We ran HSE06 on MgYSc4 (P4/mmm) and found that its electronic DOS in a window of about ±0.2 eV centered on the Fermi energy is 1.120 states/eV per atom.
We ran r2SCAN+SOC on a selenium-on-carbon substitution in V4AlC2 (Cmcm, #63) (1 in every 12 substituted) and found that its electronic DOS in a window of about ±0.4 eV centered on the Fermi energy is 0.633 states/eV per atom.
When CuSbSe (Pmn21) is calculated with PET-MAD-S 1.6 (machine-learned potential) (remark: without LO-TO splitting), the highest-frequency Γ mode without LO–TO splitting is 196 cm⁻¹.
We ran HISS on a neutral Se vacancy (next to 2 Au, 2 Ba and 2 Gd) in BaGdAuSe3 (Cmcm) (36-atom cell) (remark: doubtful: the step to a band edge, which was taken from another method's bands, may not hold here) and found that its computed maximum gap around the Fermi energy is 2.396 eV and its computed energy gap between occupied and unoccupied states is 2.396 eV.